DFT results

Ga-Zn-O in the amorphous phase (Ga:Zn at. ratio 1:1), Ga atom (bonded to 4 O; 3.44 Å from the defect) at an O vacancy with one H 2.2 Å away (charge -1; as H on metal; the missing O was bonded to 1 Ga and 3 Zn; the metals nearest to the vacant site are Zn at 1.5 Å, Zn at 1.9 Å, Zn at 2.1 Å, Ga at 2.3 Å and Ga at 3.4 Å) | DFT-r2SCAN (remark: not checked against measurements; a learned potential made the glass; the structure isn't a minimum in HSE06; metals trap two of the electrons; without the cell's charged background, about 0.2 eV higher per unit of positive charge; with the core hole its sign may differ) | Ga 1s binding energy shift in the initial-state approximation, relative to the Ga mean in the pristine film: 0.32 eV | initial-state Ga 1s core-level shift (CLS) from the same atom's binding energy in the pristine structure: 0.12 eV
Ga-Zn-O in the amorphous phase (Ga:Zn at. ratio 1:2), Ga atom (bonded to 4 O; 3.02 Å from the defect) at an O vacancy holding one H (charge +1; as H on metal; the missing O was bonded to 1 Ga and 3 Zn; nearest metals Zn at 1.8 Å, Zn at 1.9 Å, Zn at 2.8 Å, Ga at 3.0 Å and Zn at 3.2 Å) | DFT-r2SCAN (remark: not checked against measurements; a learned potential made the glass; includes a lasting rearrangement of the glass; without the cell's charged background, about 0.2 eV higher per unit of positive charge; with the core hole its sign may differ) | Ga 1s binding energy shift in the initial-state approximation, relative to the Ga mean in the pristine film: 0.32 eV | initial-state Ga 1s core-level shift (CLS) from the same atom's binding energy in the pristine structure: -0.13 eV
non-crystalline Ga<sub>2</sub>O<sub>3</sub>, Ga atom (bonded to 4 O; 3.39 Å from the defect) at interstitial H (charge -1; as H on metal; nearest metals Ga at 1.7 Å, Ga at 1.9 Å, Ga at 2.8 Å, Ga at 3.2 Å and Ga at 3.3 Å) | DFT-r2SCAN (remark: not checked against measurements; a learned potential made the glass; usually not the lowest form at this charge; without the cell's charged background, about 0.2 eV higher per unit of positive charge; with the core hole its sign may differ) | Ga 1s binding energy shift in the initial-state approximation, relative to the Ga mean in the pristine film: -0.28 eV | initial-state Ga 1s core-level shift (CLS) from the same atom's binding energy in the pristine structure: -0.03 eV
amorphous In-Ga-Zn oxide (In:Ga:Zn = 1:4:1), Ga atom (bonded to 4 O; 3.28 Å from the defect) at interstitial H (charge -1; as H on metal; nearest metals Ga at 1.6 Å, Zn at 1.8 Å, Ga at 2.8 Å, Ga at 2.9 Å and Ga at 3.0 Å) | DFT-r2SCAN (remark: not checked against measurements; a learned potential made the glass; usually not the lowest form at this charge; without the cell's charged background, about 0.2 eV higher per unit of positive charge; with the core hole its sign may differ) | Ga 1s binding energy shift in the initial-state approximation, relative to the Ga mean in the pristine film: -0.38 eV | initial-state Ga 1s core-level shift (CLS) from the same atom's binding energy in the pristine structure: -0.12 eV
Ga-Zn-O in the amorphous phase (Ga:Zn at. ratio 5:1), Ga atom (neighbours O at 1.87, 1.92, 1.96 and 1.97 Å; H at 1.69 Å; nearest metal Zn at 2.77 Å; 1.69 Å from the defect) at an O vacancy holding two H (charge 0; as two H on metals; the missing O was bonded to 3 Ga; nearest metals Ga at 1.8 Å, Ga at 2.1 Å, Ga at 2.2 Å, Ga at 3.1 Å and Zn at 3.4 Å) | DFT-r2SCAN (remark: not checked against measurements; a learned potential made the glass; with the core hole its sign may differ) | Ga 1s binding energy shift in the initial-state approximation, relative to the Ga mean in the pristine film: 0.15 eV | initial-state Ga 1s core-level shift (CLS) from the same atom's binding energy in the pristine structure: 0.11 eV
amorphous In-Ga-Zn oxide (In:Ga:Zn = 2:3:1), Ga atom (bonded to 4 O; 2.90 Å from the defect) at an O vacancy with one H 2.9 Å away (charge -1; as H on metal; the missing O was bonded to 1 In and 2 Ga; the metals nearest to the vacant site are Ga at 1.4 Å, Ga at 1.6 Å, In at 2.2 Å, Ga at 2.8 Å and Ga at 3.5 Å) | DFT-r2SCAN (remark: not checked against measurements; a learned potential made the glass; metals trap two of the electrons, and in HSE06 such forms are almost never as stable as charge +1; without the cell's charged background, about 0.2 eV higher per unit of positive charge; with the core hole its sign may differ) | Ga 1s binding energy shift in the initial-state approximation, relative to the Ga mean in the pristine film: -0.12 eV | initial-state Ga 1s core-level shift (CLS) from the same atom's binding energy in the pristine structure: -0.41 eV
Ga-Zn-O in the amorphous phase (Ga:Zn at. ratio 2:1), Ga atom (bonded to 4 O; 3.09 Å from the defect) at an O vacancy (charge +2; the missing O was bonded to 3 Ga; nearest metals Ga at 2.3 Å, Ga at 2.4 Å, Ga at 2.7 Å, Zn at 2.9 Å and Ga at 3.1 Å) | DFT-r2SCAN (remark: not checked against measurements; a learned potential made the glass; includes a lasting rearrangement of the glass; without the cell's charged background, about 0.2 eV higher per unit of positive charge; with the core hole its sign may differ) | Ga 1s binding energy shift in the initial-state approximation, relative to the Ga mean in the pristine film: -0.23 eV | initial-state Ga 1s core-level shift (CLS) from the same atom's binding energy in the pristine structure: 0.19 eV
In-Ga-O in the amorphous phase (In:Ga at. ratio 1:2), Ga atom (bonded to 4 O; 2.90 Å from the defect) at an O vacancy holding two H (charge 0; as two H on metals; the missing O was bonded to 3 Ga; nearest metals Ga at 1.9 Å, Ga at 2.3 Å, Ga at 2.4 Å, Ga at 2.9 Å and Ga at 3.0 Å) | DFT-r2SCAN (remark: not checked against measurements; a learned potential made the glass; with the core hole its sign may differ) | Ga 1s binding energy shift in the initial-state approximation, relative to the Ga mean in the pristine film: -0.15 eV | initial-state Ga 1s core-level shift (CLS) from the same atom's binding energy in the pristine structure: -0.07 eV